Q: What does transition-state theory on rev-vdW-DF2//r2SCAN+rVV10 give for bis(cyclopentadienyl)dimethylhafnium adsorbed on a full inhibitor layer of (dimethylamino)trimethylsilane (bound by SiMe3(NMe2) + H* → SiC3H9* + C2H7N; 2.8 per nm²), less one molecule per cell, on amorphous SiO2 film surface with an areal OH density of 4.1/nm² (1.45 nm² cell, gas at 10 Pa) (remark: not checked against measurements; one patch of a glass that a learned potential made; the slab has a lower form; with estimated vibrations)?
A: The log₁₀ of the equilibrium fractional surface coverage of the undissociated molecule at 250 °C, reactions excluded is -8.0.